Computed values

BaAuGa<sub>3</sub> in I4mm, tetragonal
functional: r2SCAN
remark: metallic, and in good metals electrons carry most of the heat
electronic thermal conductivity LσT at 300 K (Wiedemann–Franz): 32 W/m·K
bulk-to-shear modulus ratio: 1.97
longitudinal speed of sound: 3.62 km s⁻¹
shear wave velocity: 1.99 km s⁻¹
average sound velocity: 2.22 km s⁻¹
Θ<sub>D</sub>: 234 K
κ<sub>ph</sub>,min: 0.53 W/m·K

Ba<sub>3</sub>Bi<sub>2</sub>S<sub>7</sub> in C2/m, monoclinic
functional: r2SCAN+rVV10
electron density-of-states effective mass: 1.4 m_0
effective density of states at the conduction band edge at 300 K: 4.3e+19 cm⁻³
energy offset of the second conduction band from the first: 0.33 eV
effective hole mass: 3.2 m_0
valence band DOS mass: 7.8 m_0
VB effective density of states at 300 K: 5.5e+20 cm⁻³

C<sub>10</sub>H<sub>14</sub>N<sub>3</sub>O<sub>8</sub>P in P-1, triclinic
functional: r2SCAN + spin-orbit coupling
SOC-induced valence-band spin splitting: 0.00 meV
spin-splitting parameter α of the valence band: 0.00 eV Å
conduction-electron spin splitting: 0.00 meV
CB spin-splitting coefficient α: 0.00 eV Å

Ca2YCu4Ge4 in Immm
functional: r2SCAN
reflectivity at 450 nm: 40 %
reflectivity at 550 nm: 41 %
reflectivity at 633 nm: 43 %
reflectivity at 650 nm: 44 %

YbGa<sub>2</sub> in P6<sub>3</sub>/mmc, hexagonal
functional: r2SCAN
average partial charge on ytterbium by Bader partitioning: 1.29 e
average partial charge on gallium by Bader partitioning: -0.65 e

ScHfPtCu in F-43m, cubic
functional: r2SCAN
remark: metallic, and in good metals electrons carry most of the heat
bulk-to-shear modulus ratio: 3.03
longitudinal speed of sound: 4.28 km s⁻¹
shear wave velocity: 2.05 km s⁻¹
average sound velocity: 2.30 km s⁻¹
Θ<sub>D</sub>: 265 K
κ<sub>ph</sub>,min: 0.69 W/m·K

La<sub>4</sub>SbAsTe<sub>2</sub> in P2/m, monoclinic
functional: r2SCAN+rVV10
interband imaginary permittivity ε″ at 3 eV: 7.5
interband imaginary permittivity ε″ at 5 eV: 8.7

Sc<sub>3</sub>MnCo<sub>8</sub> in R3m, rhombohedral
functional: r2SCAN
magnetization: 1.04 T
Fermi-level spin polarization: -68 %